DFT results

Formula & System & Method & Remark & ΔG°(25 °C) [kJ/mol] \\
\hline
the aqueous conversion of [MoO3(HPO4)]²⁻ (tetrahedral, singlet, ligand bound by 1 phosphoryl O, protonated at phosphoryl O) to [MoO3(HPO4)(H2O)]²⁻ (octahedral, singlet, ligand bound by 2 phosphoryl O, protonated at phosphoryl O) & balanced by liquid water; ligand, in any protonation state: phosphate & LC-ωPBE-D3(BJ)/SMD//B3LYP-D4 with no outer waters & not checked against measurements & 23.3 \\
aqueous conversion of [Ag(C2H3N3)2]⁺ (linear, singlet, ligand bound by 2 ring N, protonated at ring N ×2) to [Ag(C2H3N3)2(H2O)]⁺ (T-shaped, singlet, ligand bound by 2 ring N, protonated at ring N ×2) & balanced by liquid water; ligand, in any protonation state: 1,2,4-triazole & PBE0-D3(BJ)/SMD//B3LYP-D4 with no outer waters & not checked against measurements & 8.3 \\
aqueous conversion of [Hf(C2O4)2(OH)(H2O)2]⁻ (pentagonal bipyramidal, singlet, ligand bound by 4 carboxyl O) to [Hf(C2O4)2(OH)(H2O)3]⁻ (dodecahedral, singlet, ligand bound by 4 carboxyl O) & balanced by liquid water; ligand, in any protonation state: oxalate & ωB97M-V/SMD//B3LYP-D4 with no outer waters & not checked against measurements & 22.8 \\
aqueous conversion of [Ag(C3H3O4)(H2O)2] (distorted T-shaped, singlet, ligand bound by 1 carboxyl O, protonated at carboxyl O) to [Ag(C3H3O4)(H2O)] (linear, singlet, ligand bound by 1 carboxyl O, protonated at carboxyl O) & balanced by liquid water; ligand, in any protonation state: malonate & PBE0-D3(BJ)/SMD//B3LYP-D4 with no outer waters & not checked against measurements & -4.1 \\